LiCdGa2 in P2/m
functional: DFT-PBEsol
lattice parameter a: 4.907 Å
b-axis lattice constant: 5.801 Å
length of lattice vector c: 7.519 Å

Sc4InN5 in C2/m
functional: DFT-PBE
lattice parameter a: 10.64 Å
b-axis lattice constant: 3.225 Å
length of lattice vector c: 7.871 Å